First-principles data

- HfZnN₂(112̄0) surface in P3m1, film thickness 4.8 Å: HSE06 γ_surf 1.77 J/m^2